First-principles data

clean (110) facet of W, reaction WOCl4 → WOCl3* + Cl* at a full inhibitor layer of butanethiol (bound by BuSH → C4H9* + S* + ½ H2; 2.7 per nm²), surface cell area 1.48 nm²; r2SCAN+rVV10 (remark: an unconfirmed saddle; the inhibitors move aside, over an unknown barrier); shorter of the two reacting W-Cl distances at the TS 2.94 angstrom; longer forming-or-breaking W-Cl distance at the TS 3.33 angstrom; r‡(W–W) of the reacting pair 4.12 angstrom